Computed values

Within DFT-r2SCAN, NbCuZnGa [Pmmm] is found to have a formation energy of -0.23 eV per atom.

Within DFT-r2SCAN, La$_{4}$Cd$_{3}$Tl [R$\bar{3}$m] is found to have a formation energy of -0.42 eV per atom.